ωB97X-D3(BJ) gives gaseous TiCl3(NSi2H6) (name: trichloro(disilylamido)titanium) a zero-point energy of 1.701 eV.
ωB97X-D3(BJ) gives gaseous SiEt(NMe2) (name: (dimethylamido)(ethyl)silicon) a zero-point energy of 4.058 eV.
ωB97X-D3(BJ) gives gaseous Zn(NH2)2⁻ (doublet, anion of: diamidozinc) (remark: the ion is at best metastable) a zero-point energy of 1.308 eV, a lowest harmonic wavenumber of 72 cm-1 and a highest harmonic wavenumber of 3595 cm-1.
ωB97X-D3(BJ) gives gaseous InH3(CO)⁺ (doublet, in loosely held pieces, cation of: carbonyltrihydridoindium) a zero-point energy of 0.574 eV, a lowest harmonic wavenumber of 120 cm-1 and a highest harmonic wavenumber of 2337 cm-1.
ωB97X-D3(BJ) gives gaseous GaHF2⁺ (doublet, rearranged, cation of: difluorohydridogallium) a zero-point energy of 0.360 eV.
ωB97X-D3(BJ) gives gaseous SiI(NMe2)2⁺ (singlet, cation of: bis(dimethylamido)iodosilicon) a zero-point energy of 4.638 eV.
ωB97X-D3(BJ) gives gaseous InCl2(OCH2CF3)⁺ (doublet, cation of: dichloro(2,2,2-trifluoroethoxo)indium) a zero-point energy of 1.288 eV.
ωB97X-D3(BJ) predicts that gaseous TiPhCl3 (name: trichloro(phenyl)titanium) has a zero-point energy of 2.598 eV.
ωB97X-D3(BJ) gives gaseous GaI3 (name: gallium triiodide) a zero-point energy of 0.063 eV.
ωB97X-D3(BJ) gives gaseous NbCl5(PH3) (name: pentachloro(phosphine)niobium) a zero-point energy of 0.950 eV.
ωB97X-D3(BJ) predicts that gaseous InMeF2⁺ (doublet, cation of: difluoro(methyl)indium) has a zero-point energy of 1.015 eV, a lowest harmonic wavenumber of 80 cm-1 and a highest harmonic wavenumber of 3246 cm-1.
ωB97X-D3(BJ) gives gaseous AlH(SiMe3)⁻ (singlet, anion of: hydrido(trimethylsilyl)aluminium) a zero-point energy of 3.139 eV.
ωB97X-D3(BJ) predicts that gaseous Hf(vinyl)4⁻ (doublet, anion of: tetravinylhafnium) has a zero-point energy of 4.358 eV.
ωB97X-D3(BJ) predicts that gaseous IrCp(SMe2) (name: (cyclopentadienyl)(dimethyl sulfide)iridium) (remark: a ground state's spin is unsure) has a zero-point energy of 4.422 eV.
ωB97X-D3(BJ) gives gaseous [(GaF3)2]⁻ (doublet, rearranged, anion of: gallium trifluoride dimer) a zero-point energy of 0.341 eV, a lowest harmonic wavenumber of 12 cm-1 and a highest harmonic wavenumber of 669 cm-1.
ωB97X-D3(BJ) predicts that gaseous AsEt2⁻ (singlet, anion of: diethylarsenic) has a zero-point energy of 3.536 eV.
ωB97X-D3(BJ) gives gaseous WF4Cl⁺ (singlet, cation of: chlorotetrafluorotungsten) a zero-point energy of 0.322 eV, a lowest harmonic wavenumber of 42 cm-1 and a highest harmonic wavenumber of 817 cm-1.
ωB97X-D3(BJ) predicts that gaseous W(O)H2⁺ (doublet, cation of: dihydridooxotungsten) has a zero-point energy of 0.461 eV.
ωB97X-D3(BJ) gives gaseous CF3I⁻ (doublet, anion of: trifluoroiodomethane) a zero-point energy of 0.314 eV, a lowest harmonic wavenumber of 89 cm-1 and a highest harmonic wavenumber of 1089 cm-1.
ωB97X-D3(BJ) predicts that gaseous SbH2 (name: antimony dihydride) has a zero-point energy of 0.303 eV.
ωB97X-D3(BJ) gives gaseous TiPhCl3⁻ (doublet, anion of: trichloro(phenyl)titanium) a zero-point energy of 2.546 eV.
ωB97X-D3(BJ) predicts that gaseous SiF2Br⁺ (singlet, cation of: bromodifluorosilyl radical) has a zero-point energy of 0.214 eV.
ωB97X-D3(BJ) gives gaseous Ir(allyl)(CO)2⁻ (doublet, anion of: (allyl)dicarbonyliridium) a zero-point energy of 2.341 eV.
ωB97X-D3(BJ) gives gaseous AlFI⁻ (singlet, anion of: fluoroiodoaluminium) a zero-point energy of 0.065 eV.